Simulation summary

DFT (r2SCAN) predicts that MnCoRhZn (space group F-43m) has an imaginary dielectric function ε2 (interband only) at 0.5 eV of 58, an imaginary dielectric function ε2 (interband only) at 0.75 eV of 33, an imaginary dielectric function ε2 (interband only) at 1 eV of 37, an imaginary dielectric function ε2 (interband only) at 1.25 eV of 29, an imaginary dielectric function ε2 (interband only) at 1.5 eV of 30 and an imaginary dielectric function ε2 (interband only) at 2 eV of 27.
DFT (r2SCAN) predicts that Ti4GaSnN2 (space group No. 187) has an imaginary dielectric function ε2 (interband only) at 0.5 eV of 64, an imaginary dielectric function ε2 (interband only) at 0.75 eV of 45, an imaginary dielectric function ε2 (interband only) at 1 eV of 30, an imaginary dielectric function ε2 (interband only) at 1.25 eV of 21, an imaginary dielectric function ε2 (interband only) at 1.5 eV of 20 and an imaginary dielectric function ε2 (interband only) at 2 eV of 23.